First-principles data

At the BEEF-vdW level, a Cl_Te center in Y4As3Te (space group P63/mmc) (1 out of 6) (remark: doubtful: it includes the strain energy of another functional's geometry) shows a ΔE_sub of 0.0 eV. At the LDA level, a Re_Al center in α2-trititanium aluminide (1 out of 6) shows a ΔE_sub of 1.4 eV. According to BLYP, a Fe_Ru center in Al4Cu2Ir2Ru (space group C2) (1 out of 4) (remark: doubtful: it includes the strain energy of another functional's geometry) has a ΔE_sub of -0.6 eV. According to PET-OMAD-S (machine-learned potential), As substituting for Te (site 3 of 7) in Cd5Hg2Te7 (space group Cm) (1 in 21) has a ΔE_sub of 1.1 eV. At the LDA level, a Bi_Cd center in CdB2GeO6 (space group R-3) (1 out of 4) (remark: doubtful: it includes the strain energy of another functional's geometry) shows a ΔE_sub of 2.8 eV. At the rVV10 level, a Ga_Ge center (next to 2 S and 4 Se) in ordered Sn0.5Ge0.5S0.25Se1.75 (space group Pm) (1 out of 4) shows a ΔE_sub of -0.5 eV. At the r2SCAN level, a W_Mg center in anti-bixbyite trimagnesium dinitride (1 out of 24) shows a ΔE_sub of 4.6 eV. According to OFR2, a Ta_In center in Ni3Sn-type InTi3 (1 out of 6) has a ΔE_sub of 1.1 eV. According to PBEsol, a Sb_Ca center in CaRbH2F (space group P4/mmm) (1 out of 6) (remark: doubtful: it relaxed to a cell whose proportions differ from the given one's by over 8%) has a ΔE_sub of 4.4 eV. At the vdW-DF3-opt1 level, a Na_Hf center in hafnium tritelluride (space group P21/m) (1 out of 8) (remark: doubtful: it includes the strain energy of another functional's geometry) shows a ΔE_sub of 2.6 eV. At the PET-MAD-S 1.6 (machine-learned potential) level, a Hf_Nb center in Mo6NbTaTi (space group Fmm2) (1 out of 4) shows a ΔE_sub of 0.2 eV. According to LDA, an Ag_Ni center in NiTi3Ge2Si2 (space group Pm) (1 out of 4) (remark: doubtful: it includes the strain energy of another functional's geometry) has a ΔE_sub of 1.4 eV. At the PBEsol level, a Si_Ga center (site 1 of 2) in ordered Ga0.75Al0.25P (space group C2221) (1 out of 12) shows a ΔE_sub of 1.3 eV. According to PBEsol, a Si_Ge center in Al3CuZr3Ge2 (space group P-62m) (1 out of 6) has a ΔE_sub of -0.2 eV. At the LDA level, a Cd_Ga center (site 2 of 3) in ordered In0.5Ga0.5N (space group Pm) (1 out of 6) (remark: doubtful: it includes the strain energy of another functional's geometry) shows a ΔE_sub of 3.3 eV. According to r²SCAN+D3(BJ)-ATM+SOC, a Sn_Ga center in GaRh2LaGe (space group I4mm) (1 out of 5) has a ΔE_sub of 0.5 eV.